First-principles data

HSE06 hybrid DFT gives the La_{Zr}–N_{O} complex in baddeleyite (ZrO₂) (charge state -1, total spin 1/2, O site with CN = 4 (avg. O–Zr 2.21 Å), point group ≈ C1) (remark: this charge is never the stable one) a net spin on all the La atoms of 0.05 electrons, a net spin on all the N atoms of 0.82 electrons, a net spin on all the O atoms of 0.14 electrons and a net spin on all the Zr atoms of -0.01 electrons. DD-PBE0 on HSE06 geometries predicts that Mn on La's site in hexagonal La2O3 (space group P-3m1) (charge 0, spin 2, about C1 symmetry) has a net spin on all the La atoms of 0.02 electrons, a net spin on all the Mn atoms of 3.81 electrons and a net spin on all the O atoms of 0.17 electrons.